{"formula": "RbBaUS4", "sg": "I4mm", "xc": "r2SCAN+rVV10", "C11 [GPa]": 106, "C12 [GPa]": 13.4, "C13 [GPa]": 24.6, "C33 [GPa]": 85.4, "C44 [GPa]": 10.0, "C66 [GPa]": 15.4}
{"formula": "Rb3NdDy2S6", "sg": "C2/m, #12", "xc": "r2SCAN+rVV10", "electron effective mass m* [m_e]": 0.55}
{"formula": "CuZn2TeO6", "sg": "P21/c, #14", "xc": "r2SCAN+U", "absolute local spin moment on Cu including SOC [Bohr magnetons]": 0.70}
{"formula": "Cu2Au2Ga", "sg": "Cmc21, #36", "xc": "r²SCAN", "V/N [A^3/atom]": 14.9}
{"formula": "CaNi4AsP2", "sg": "P4/mmm, #123", "xc": "r²SCAN", "V/N [A^3/atom]": 13.8}
{"formula": "D022 VNi3", "sg": "I4/mmm, #139", "xc": "r²SCAN", "lightness (L*)": 88, "a* coordinate in CIELAB color space": -2, "CIELAB b* (+ yellow, − blue)": -1, "chroma (C*ab)": 2}
{"formula": "Sc2PdB6", "sg": "Pbam", "xc": "r²SCAN", "C11 [GPa]": 487, "C12 [GPa]": 107, "C13 [GPa]": 84.1, "C22 [GPa]": 458, "C23 [GPa]": 87.4, "C33 [GPa]": 352}
{"formula": "Ti3V2O9", "sg": "C2/c, #15", "xc": "HSE", "theoretical energy gap [eV]": 2.32}
{"formula": "Cu2InSe3", "sg": "Cc", "xc": "r²SCAN", "V/N [A^3/atom]": 23.0}
{"formula": "BaRhPdBi2", "sg": "P21/m", "xc": "r2SCAN+rVV10", "ΔEf [eV/atom]": -0.62}
{"formula": "Rb3InH6", "sg": "Cmc21, #36", "xc": "r²SCAN", "theoretical smallest direct gap [eV]": 3.25}
{"formula": "Ca2PtRuO6", "sg": "C2/m, #12", "xc": "r²SCAN", "ratio of bulk to shear moduli (K/G)": 3.28, "longitudinal sound velocity [km/s]": 6.25, "shear-wave speed cs [km/s]": 2.91, "average elastic wave velocity vm [km/s]": 3.28, "Debye temperature θD [K]": 430, "minimum lattice thermal conductivity κ_min [W/(m K)]": 1.3}
{"formula": "Pt4Au", "sg": "Immm, #71", "xc": "r²SCAN", "DOS(EF) [per eV per atom]": 1.48}
{"formula": "HfPdCuIn", "sg": "F-43m, #216", "xc": "r²SCAN", "theoretical energy gap [eV]": 0.00}
{"formula": "YMnInTe3", "sg": "Pnma, #62", "xc": "r2SCAN+rVV10", "m*_DOS (electrons) [m_e]": 3.5, "effective density of states in the conduction band at 300 K [per cm³]": 1.7e+20, "ΔE to next CB (same spin) [eV]": 0.00, "mh* [m_e]": 0.68, "hole DOS mass mdh [m_e]": 1.1, "effective density of states in the valence band at 300 K [per cm³]": 2.9e+19}
{"formula": "Ba6PdP2N", "sg": "P21/c, #14", "xc": "r2SCAN+rVV10", "dNN(Ba–N) [Å]": 2.71, "dNN(Ba–Pd) [Å]": 3.11, "dNN(Ba–P) [Å]": 3.20}
{"formula": "SrHfS3", "sg": "C2/m, #12", "xc": "r²SCAN", "valence-band separation Ev1 − Ev2 [eV]": 0.28}
{"formula": "Pd4AgSe", "sg": "P21/m", "xc": "r²SCAN", "interband contribution to ε2 at 0.5 eV": 68, "interband contribution to ε2 at 0.75 eV": 46, "interband contribution to ε2 at 1 eV": 35, "interband contribution to ε2 at 1.25 eV": 33, "interband contribution to ε2 at 1.5 eV": 28, "interband contribution to ε2 at 2 eV": 20}
{"formula": "La2Ni3PdSn4", "sg": "P-4m2", "xc": "r²SCAN", "main component Vzz of the EFG tensor at La [×10²¹ V/m²]": 2.99, "ηQ(La)": 0.08, "size of the La NMR quadrupolar coupling CQ [MHz]": 14.9, "highest ν_NQR(La) [MHz]": 3.19, "main component Vzz of the EFG tensor at Pd [×10²¹ V/m²]": 1.70, "ηQ(Pd)": 0.00}
{"formula": "C13H11CuNO4", "sg": "Cc, #9", "xc": "r2SCAN+rVV10 shifted to the HSE06 gap", "principal index of refraction at λ = 589 nm with vibration direction 47° from c": 1.89, "nb(589 nm)": 1.89, "index of refraction at 35° to the a-axis for a wavelength of 589 nm": 2.10}
{"formula": "HgTi2Br6", "sg": "C2/m, #12", "xc": "r2SCAN+U+rVV10", "electron effective mass along [010] [m_e]": 3.9, "effective mass of conduction electrons along a direction inclined 18° to the reciprocal lattice vector a* [m_e]": 4.5, "me* (18° from [001]) [m_e]": 7.6}
{"formula": "Ba5IrBi2", "sg": "Pnma", "xc": "r2SCAN+rVV10", "V/N [A^3/atom]": 39.2}
{"formula": "CrSnF5", "sg": "Immm, #71", "xc": "r2SCAN+U", "site-averaged Cr spin moment (incl. induced contributions) [Bohr magnetons]": 3}
{"formula": "GdCo2B2C", "sg": "I4/mmm, #139", "xc": "r²SCAN", "free-carrier plasma frequency [eV]": 3.13, "vF,rms [×10⁵ m/s]": 3.34, "product of resistivity and mean free path [×10⁻¹⁶ Ω m²]": 17.5, "lowest plasma frequency ωp [eV]": 2.21, "largest principal plasma frequency [eV]": 3.50, "figure of merit ρλ along the optimal transport axis [×10⁻¹⁶ Ω m²]": 14.1}
{"formula": "Fr5O6At", "sg": "C2/m, #12", "xc": "r2SCAN+rVV10 shifted to the HSE06 gap", "theoretical optical absorption onset relative to Eg [eV]": 0.58, "direct absorption onset at α = 10 μm⁻¹ [eV]": 3.41, "direct absorption coefficient at 589 nm [per μm]": 0.00, "ideal solar cell efficiency η (thickness L = 0.5 μm, direct absorption) [%]": 6.3}
{"formula": "CaPS4", "sg": "P-1, #2", "xc": "r2SCAN+rVV10 shifted to the HSE06 gap", "principal index of refraction at λ = 589 nm with vibration direction 44° from c": 2.16, "principal index of refraction at λ = 589 nm with vibration direction 48° from c": 2.24, "real part of the refractive index at 589 nm with the electric field 49° off the b axis": 2.37}
{"formula": "CuAlTeS", "sg": "Cc, #9", "xc": "r²SCAN", "bulk modulus K [GPa]": 69}
{"formula": "Pd13Sb2", "sg": "P-1, #2", "xc": "r²SCAN", "DOS(EF) (with SOC) [per eV per atom]": 0.57}
{"formula": "ordered Cd0.5Zn0.5Se", "sg": "P-4m2, #115", "xc": "r2SCAN+rVV10", "main component Vzz of the EFG tensor at Se [×10²¹ V/m²]": -3.81, "ηQ(Se)": 0.45}
{"formula": "A15 V3Ni", "xc": "r²SCAN", "V–V nearest-neighbor distance [Å]": 2.32, "dNN(V–Ni) [Å]": 2.59}
{"formula": "NbPd5P", "sg": "P4/mmm, #123", "xc": "r²SCAN", "mean Bader charge on niobium atoms [e]": 1.49, "mean Bader charge on palladium atoms [e]": -0.28, "mean Bader charge on phosphorus atoms [e]": -0.07}
{"formula": "ZrPd4Sn", "sg": "Cmmm, #65", "xc": "r²SCAN", "DOS(EF) [per eV per atom]": 0.41}